First-principles data

rhombohedral Ga2Al2N3P [R3m]; GGA-PBEsol; volume: 13 Å³/atom